Formula  Case  Functional  Quadrupolar coupling constant C_Q of ¹¹⁵In [MHz]  Atomic spin population (Voronoi partitioning) [electrons]
cubic In2O3  F_O-N_O pair, charge +1, spin 1/2, about C1 symmetry, nucleus: In with 5 O at 2.17 to 2.21 Å and 1 N at 2.21 Å, 2.21 Å from the atom with the most spin  r2SCAN on HSE06 geometries  158  -0.004